Simulation summary

Formula	Case	Functional	Remark	Result
SiH(NMe2)3 adsorbed on bare anatase TiO2(101)	molecular adsorbate, areal density 0.86 nm⁻²	HSE06-D3//r2SCAN+rVV10	not checked against measurements; at best metastable, as a reacted form is lower in r2SCAN+rVV10	adsorbate binding energy E_b (more negative = stronger binding) -1.63 eV
GaMe3 adsorbed on hydroxylated wurtzite ZnO(0001), with 5.6 bridging OH per nm²	molecular adsorbate, areal density 0.92 nm⁻²	HSE06-D3//r2SCAN+rVV10	not checked against measurements; the slab has an unscreened polarization field; at best metastable, as a reacted form is lower in r2SCAN+rVV10; a bond of the surface opens	adsorbate binding energy E_b (more negative = stronger binding) -1.79 eV
RuCp2 adsorbed on fluorinated bixbyite Y2O3(111), with 3.1 bridging F per nm²	molecular adsorbate, areal density 0.52 nm⁻²	HSE06-D3//r2SCAN+rVV10	not checked against measurements	adsorbate binding energy E_b (more negative = stronger binding) -1.36 eV
Si2H6 on the hydroxylated (-111) facet of monoclinic-phase HfO2 bearing both terminal (2.3 nm⁻²) and bridging (2.3 nm⁻²) OH	molecular adsorbate, areal density 0.76 nm⁻²	r2SCAN+rVV10	not checked against measurements	adsorbate binding energy E_b (more negative = stronger binding) -0.75 eV
atomic H adsorbate on non-crystalline Al2O3 with 7.2 OH per nm²	adsorbate density 0.90 nm^-2	rev-vdW-DF2//r2SCAN+rVV10	not checked against measurements; a self-trapped state could be lower; one small patch, and a learned potential made the glass; the surface is metastable, as it has a lower form; a bond of the surface opens	adsorbate binding energy E_b (more negative = stronger binding) -0.55 eV; adsorption energy E_ads, with ½ E(H2) as the adsorbate reference 1.88 eV
SiH2Cl2 adsorbed at the bare (100) facet of TiN	molecular adsorbate, areal density 0.86 nm⁻²	vdW-DF2	the same calculation in r2SCAN+rVV10 missed its lab check; at best metastable, as a reacted form is lower in r2SCAN+rVV10	adsorbate binding energy E_b (more negative = stronger binding) -1.18 eV
H2S on H-terminated diamond(100)-(2×1), one H per dimer atom	molecular adsorbate, areal density 0.99 nm⁻²	RPA+rSE@PBEsol//r2SCAN+rVV10	not checked against measurements	adsorbate binding energy E_b (more negative = stronger binding) -0.15 eV
N(CH3)3 adsorbate on the Al/Sc-terminated Al3Sc(111) facet	-	optB88-vdW//rev-vdW-DF2	the same calculation in rev-vdW-DF2 missed its lab check	adsorption energy ΔE_ads (exothermic negative) -1.09 eV; energy of formation from CH4(g), NH3(g) and H2(g) 1.52 eV
acetylacetone (enol) adsorbed on bare α-quartz SiO2(0001), closed by siloxane bridges	molecular adsorbate, areal density 0.70 nm⁻²	RPBE-D3//r2SCAN+rVV10	not checked against measurements	adsorbate binding energy E_b (more negative = stronger binding) -0.47 eV
NH3 adsorbed at the bare (10-10) facet of GaN	molecular adsorbate, areal density 1.01 nm⁻²	RPBE-D3//r2SCAN+rVV10	not checked against measurements	adsorbate binding energy E_b (more negative = stronger binding) -1.39 eV
atomic I adsorbed on Si-terminated C49-TiSi2(021) (axes a < c < b)	-	RPBE//rev-vdW-DF2	the same calculation in rev-vdW-DF2 missed its lab check	adsorption energy ΔE_ads (exothermic negative) -2.20 eV; formation energy (reference species: HI(g), H2(g)) -1.17 eV
Al(CH3)3 adsorbed on Al-terminated RuAl(100) precovered with 2.8 CH3 per nm²	1.07 nm² cell	optB88-vdW//rev-vdW-DF2	the same calculation in rev-vdW-DF2 missed its lab check on clean surfaces	adsorption energy ΔE_ads (exothermic negative) -1.60 eV; E_ads − E_ads(clean surface), positive if weaker -0.13 eV
tBuOH adsorbed on Ru(0001), with a quarter layer of O in hcp hollows (2×2)	molecular adsorbate, areal density 0.99 nm⁻²	r2SCAN+rVV10	not checked against measurements	adsorbate binding energy E_b (more negative = stronger binding) -1.31 eV
MoF3 adsorbed on Si-terminated hexagonal MoSi2(10-11)	-	rev-vdW-DF2	this method missed its lab check; the surface itself rearranges; a bond is so stretched that an adsorbate may be little more than its pieces; some starts fell apart, so it may be short-lived	adsorption energy ΔE_ads (exothermic negative) -3.85 eV; formation energy, ΔE_form, using solid Mo, HF gas and H2 gas as references -2.34 eV
HI/Mo3Si(110) (Si-terminated)	-	optB88-vdW//rev-vdW-DF2	the same calculation in rev-vdW-DF2 missed its lab check; some starts fell apart, so it may be short-lived	adsorption energy ΔE_ads (exothermic negative) -0.55 eV
InEt3 adsorbed on bare β-Ga2O3(010)	coverage 0.73 per nm², intact	HSE06-D3//r2SCAN+rVV10	not checked against measurements; partly dissociated, with a bond stretched by over 18%; the surface is metastable, as it has a lower form; at best metastable, as a reacted form is lower in r2SCAN+rVV10; a bond of the surface opens	adsorbate binding energy E_b (more negative = stronger binding) -2.57 eV
TMA on Si(111) whose top Si atoms each carry one Cl	molecular adsorbate, areal density 0.87 nm⁻²	RPA+rSE@PBEsol//r2SCAN+rVV10	not checked against measurements; counts from the monomer, though the vapour can be largely dimers; at best metastable, as a reacted form is lower in r2SCAN+rVV10	adsorbate binding energy E_b (more negative = stronger binding) -0.37 eV
AlCl3 adsorbed on Mo(111)	-	r2SCAN+rVV10//rev-vdW-DF2	the same calculation in rev-vdW-DF2 missed its lab check	adsorption energy ΔE_ads (exothermic negative) -4.36 eV; formation energy, ΔE_form, using solid Al, HCl gas and H2 gas as references -7.48 eV
ZrBr3 adsorbed on Si-terminated ZrSi2(021) (axes c < a < b)	-	optB88-vdW//rev-vdW-DF2	the same calculation in rev-vdW-DF2 missed its lab check	adsorption energy ΔE_ads (exothermic negative) -3.53 eV; formation energy, ΔE_form, using solid Zr, HBr gas and H2 gas as references -6.50 eV
benzotriazole adsorbed on hydroxylated monoclinic ZrO2(-111), with 4.5 bridging OH per nm²	molecular adsorbate, areal density 0.75 nm⁻²	r2SCAN+rVV10	not checked against measurements; at best metastable, as a reacted form is lower in r2SCAN+rVV10; a bond of the surface opens	adsorbate binding energy E_b (more negative = stronger binding) -1.46 eV
AlMe3 adsorbed on 4H-SiC(000-1), with one H on each top C atom	coverage 1.02 per nm², intact	RPA@PBEsol//r2SCAN+rVV10	not checked against measurements; counts from the monomer, though the vapour can be largely dimers	adsorbate binding energy E_b (more negative = stronger binding) -0.30 eV
C2H4/(2×2)-O/Ir(111) with a quarter monolayer of fcc-site O	molecular adsorbate, areal density 0.98 nm⁻²	RPBE	not checked against measurements	adsorbate binding energy E_b (more negative = stronger binding) -0.39 eV
atomic O on mono-H-terminated Ge(110)	adsorbate density 0.74 nm^-2	rev-vdW-DF2//r2SCAN+rVV10	not checked against measurements; at best metastable, as a reacted form is lower in r2SCAN+rVV10; a bond of the surface opens	adsorbate binding energy E_b (more negative = stronger binding) -5.02 eV; adsorption energy E_ads, with ½ E(O2) as the adsorbate reference -1.94 eV
CH3CCC(CH3)O adsorbed on Al/Rh-terminated RhAl(110)	-	r2SCAN+rVV10//rev-vdW-DF2	the same calculation in rev-vdW-DF2 missed its lab check	adsorption energy ΔE_ads (exothermic negative) -3.04 eV; energy of formation from CH4(g), H2O(g) and H2(g) 5.26 eV
HCHO adsorbed on Al/Co-terminated CoAl(110)	-	RPBE//rev-vdW-DF2	the same calculation in rev-vdW-DF2 missed its lab check	adsorption energy ΔE_ads (exothermic negative) -0.89 eV; energy of formation from CH4(g), H2O(g) and H2(g) 1.47 eV
N2O/H/Si0.5Ge0.5(100)-(2×1) with 1 ML H, i.e. one H per surface dimer atom	molecular adsorbate, areal density 0.82 nm⁻²	RPBE-D3//r2SCAN+rVV10	not checked against measurements; one random arrangement of the alloy; at best metastable, as a reacted form is lower in r2SCAN+rVV10	adsorbate binding energy E_b (more negative = stronger binding) -0.16 eV
TiCl3/Al3Ti(110) (Al-terminated)	-	rev-vdW-DF2	this method missed its lab check	adsorption energy ΔE_ads (exothermic negative) -2.64 eV; formation energy, ΔE_form, using solid Ti, HCl gas and H2 gas as references -5.31 eV
NO/Pt(111) adsorption system	-	rev-vdW-DF2	this method missed its lab check	adsorption energy ΔE_ads (exothermic negative) -2.07 eV; energy of formation from NH3(g), H2O(g) and H2(g) 2.15 eV
pyridine adsorbed on bare monoclinic WO3(001)	molecular adsorbate, areal density 0.92 nm⁻²	RPBE-D3//r2SCAN+rVV10	-	adsorbate binding energy E_b (more negative = stronger binding) -1.20 eV
CO2 adsorbed on bare bixbyite In2O3(111)	coverage 0.56 per nm², intact	HSE06-D3//r2SCAN+rVV10	-	adsorbate binding energy E_b (more negative = stronger binding) -0.92 eV
TiI4/CoSi2(111), clean surface, Si-Co-Si trilayer termination	molecular adsorbate, areal density 0.91 nm⁻²	r2SCAN+rVV10	not checked against measurements; partly dissociated, with a bond stretched by over 18%; at best metastable, as a reacted form is lower in r2SCAN+rVV10	adsorbate binding energy E_b (more negative = stronger binding) -2.44 eV
SF4 on beta-Si3N4 (0001) having 6.0 NH2/nm² plus 6.0 NH/nm²	molecular adsorbate, areal density 0.67 nm⁻²	r2SCAN+rVV10	not checked against measurements	adsorbate binding energy E_b (more negative = stronger binding) -0.67 eV